First-principles data

Formula  Symmetry  System  Theory  Remark  Result  lab value
K<sub>2</sub>RbCsI<sub>4</sub>  P2/m  -  HISS  -  lowest q = 0 optical phonon frequency ν<sub>opt</sub> (minus sign if imaginary) 25.92 cm-1  -
Al<sub>3</sub>Pd<sub>2</sub>Sr  P6/mmm  -  r²SCAN  -  lowest q = 0 optical phonon frequency ν<sub>opt</sub> (minus sign if imaginary) 98.49 cm-1  -
TiTaW6  Amm2  -  SevenNet-0 (machine-learned potential)  -  lowest q = 0 optical phonon frequency ν<sub>opt</sub> (minus sign if imaginary) 66.15 cm-1  -
SnIn<sub>2</sub>Te  I-42d  -  r²SCAN  -  lowest q = 0 optical phonon frequency ν<sub>opt</sub> (minus sign if imaginary) 35.94 cm-1  -
ScCsS<sub>2</sub>O<sub>8</sub>  P-3m1  on the lattice of RbScS2O8  r²SCAN  -  lowest q = 0 optical phonon frequency ν<sub>opt</sub> (minus sign if imaginary) -98.83 cm-1; mean clamped-ion dielectric constant 2.589; mean long-wavelength refractive index 1.609  unstrained ScCsS2O8 (trigonal, anhydrous alum type, P321): refractive index 1.558 (single crystal, at 589 nm, in the basal plane)
Zn<sub>2</sub>La<sub>2</sub>PSbO<sub>2</sub>  P4mm  +1.5% uniaxial strain along [100]  r²SCAN  -  lowest q = 0 optical phonon frequency ν<sub>opt</sub> (minus sign if imaginary) 54.27 cm-1  -
ZnCdMnO<sub>3</sub>  P-3m1  -  SevenNet-l3i5 (machine-learned potential)  not the ground state  lowest q = 0 optical phonon frequency ν<sub>opt</sub> (minus sign if imaginary) 48.82 cm-1  -
BiAlCa<sub>2</sub>O<sub>6</sub>  R3  -  MACE-MPA-0 (machine-learned potential)  -  lowest q = 0 optical phonon frequency ν<sub>opt</sub> (minus sign if imaginary) 163.1 cm-1  -
hcp Al  -  +0.8% uniaxial strain along [0001]  r²SCAN  -  lowest q = 0 optical phonon frequency ν<sub>opt</sub> (minus sign if imaginary) 158.0 cm-1  -
AlNiPtMg  F-43m  -  PET-OMat-S (machine-learned potential)  -  lowest q = 0 optical phonon frequency ν<sub>opt</sub> (minus sign if imaginary) 124.6 cm-1  -
scheelite-type WBaO<sub>4</sub>  I4<sub>1</sub>/a  -  GGA-PBEsol  -  lowest q = 0 optical phonon frequency ν<sub>opt</sub> (minus sign if imaginary) 58.69 cm-1; mean clamped-ion dielectric constant 3.548; mean long-wavelength refractive index 1.884; birefringence Δn (n<sub>e</sub> − n<sub>o</sub>) 0.003  refractive index 1.84 (tetragonal, at 1064 nm)
As<sub>4</sub>Se<sub>3</sub>  R-3m  at 6 GPa  LDA  -  lowest q = 0 optical phonon frequency ν<sub>opt</sub> (minus sign if imaginary) 64.56 cm-1  -
Al<sub>2</sub>InP<sub>3</sub>  Imm2  -  r²SCAN  -  lowest q = 0 optical phonon frequency ν<sub>opt</sub> (minus sign if imaginary) 96.69 cm-1; κ<sub>l</sub>,avg (300 K) 33.37 W m-1 K-1; mean phonon thermal conductivity κ<sub>ph</sub> at room temperature, excluding phonon-isotope scattering 33.44 W m-1 K-1  -
Mn<sub>2</sub>B<sub>2</sub>Si  Cmmm  -2.4% biaxial strain in the (001) plane, other dimensions held  HSE06  -  lowest q = 0 optical phonon frequency ν<sub>opt</sub> (minus sign if imaginary) 197.8 cm-1  -
Ga<sub>3</sub>In<sub>4</sub>N<sub>2</sub>As<sub>5</sub>  R3m  -  GGA-PBEsol  -  lowest q = 0 optical phonon frequency ν<sub>opt</sub> (minus sign if imaginary) 24.47 cm-1  -
PdCaO<sub>3</sub>  P6<sub>3</sub>22  -  r2SCAN+D3(BJ)  -  lowest q = 0 optical phonon frequency ν<sub>opt</sub> (minus sign if imaginary) 103.5 cm-1; mean clamped-ion dielectric constant 5.152; mean long-wavelength refractive index 2.270; birefringence Δn (n<sub>e</sub> − n<sub>o</sub>) 0.728  -
In<sub>2</sub>Ni<sub>4</sub>Ti<sub>4</sub>SbP  I-4  -  r²SCAN  -  lowest q = 0 optical phonon frequency ν<sub>opt</sub> (minus sign if imaginary) 100.8 cm-1  -
In<sub>2</sub>MgCl<sub>4</sub>  C2/m  -  rVV10  -  lowest q = 0 optical phonon frequency ν<sub>opt</sub> (minus sign if imaginary) 30.71 cm-1  -
CdHgS2  Pmn21  -  GGA-PBEsol  -  lowest q = 0 optical phonon frequency ν<sub>opt</sub> (minus sign if imaginary) 25.18 cm-1  -
NiRh<sub>2</sub>Sc  P4/mmm  -  GGA-PBEsol  -  lowest q = 0 optical phonon frequency ν<sub>opt</sub> (minus sign if imaginary) 156.9 cm-1; phonon resistivity ρ<sub>ph</sub> perpendicular to c at room temperature 16.41 μΩ·cm; c-axis resistivity due to electron-phonon scattering at room temperature 16.83 μΩ·cm; electron-phonon coupling strength λ 0.406; conduction-electron mean free path at room temperature 4.615 nm  -
W<sub>3</sub>Zr<sub>3</sub>Ge<sub>2</sub>Si  P-62m  -  r²SCAN  -  lowest q = 0 optical phonon frequency ν<sub>opt</sub> (minus sign if imaginary) 112.0 cm-1  -
NiFeIr<sub>2</sub>  I-4m2  -  r²SCAN  -  lowest q = 0 optical phonon frequency ν<sub>opt</sub> (minus sign if imaginary) 125.7 cm-1  -
SrN<sub>3</sub>F  P2<sub>1</sub>/m  -  GGA-PBEsol  -  lowest q = 0 optical phonon frequency ν<sub>opt</sub> (minus sign if imaginary) 82.67 cm-1; mean clamped-ion dielectric constant 2.898; mean long-wavelength refractive index 1.702  -
GaN  P4<sub>2</sub>/mnm  at 4 GPa  GGA-PBEsol  -  lowest q = 0 optical phonon frequency ν<sub>opt</sub> (minus sign if imaginary) 69.71 cm-1; κ<sub>l</sub>,avg (300 K) 145.1 W m-1 K-1; κ<sub>ph</sub>(300 K) perpendicular to the c axis 130.8 W m-1 K-1; κ<sub>ph</sub> ∥ c at room temperature 173.8 W m-1 K-1; mean phonon thermal conductivity κ<sub>ph</sub> at room temperature, excluding phonon-isotope scattering 157.1 W m-1 K-1  GaN (P63mc): thermal conductivity 2.2 W/(cm K), or 220 W/(m K) (n-type), thermal conductivity 2 W/(cm K), or 200 W/(m K) (single crystal, 1e+18 carriers per cm³, in the basal plane, 298 K, n-type, laser flash), thermal conductivity 2 W/(cm K) (single crystal, 1e+18 carriers per cm³, along c, 298 K, n-type, laser flash)
Co<sub>2</sub>CuAgO<sub>4</sub>  P-6m2  -  PET-OMat-S (machine-learned potential)  -  lowest q = 0 optical phonon frequency ν<sub>opt</sub> (minus sign if imaginary) 45.04 cm-1  -
Pd<sub>2</sub>Cl<sub>5</sub>F<sub>3</sub>  Cm  -1.2% biaxial strain in the (001) plane  CHGNet 0.3.0 (machine-learned potential)  -  lowest q = 0 optical phonon frequency ν<sub>opt</sub> (minus sign if imaginary) 28.16 cm-1  -
Pb<sub>3</sub>BaS<sub>4</sub>  Cmmm  -1.6% uniaxial strain along [010]  r²SCAN  -  lowest q = 0 optical phonon frequency ν<sub>opt</sub> (minus sign if imaginary) -69.48 cm-1  -
Rb<sub>4</sub>SeTe  R-3m  -  PET-OMat-S (machine-learned potential)  -  lowest q = 0 optical phonon frequency ν<sub>opt</sub> (minus sign if imaginary) 36.38 cm-1  -
Rb2BeO2  Ibam  -  BEEF-vdW  -  lowest q = 0 optical phonon frequency ν<sub>opt</sub> (minus sign if imaginary) 41.75 cm-1  -
SnC<sub>2</sub>N<sub>2</sub>Se<sub>2</sub>  P-1  -  r2SCAN+rVV10  -  lowest q = 0 optical phonon frequency ν<sub>opt</sub> (minus sign if imaginary) 36.45 cm-1  -
MgCa<sub>2</sub>O<sub>3</sub>  Immm  at 4.5 GPa  r2SCAN+D4  -  lowest q = 0 optical phonon frequency ν<sub>opt</sub> (minus sign if imaginary) 97.55 cm-1; mean clamped-ion dielectric constant 3.444; mean long-wavelength refractive index 1.856  -
PdAg3N  Pm-3m  -  SevenNet-l3i5 (machine-learned potential)  -  lowest q = 0 optical phonon frequency ν<sub>opt</sub> (minus sign if imaginary) 93.45 cm-1  -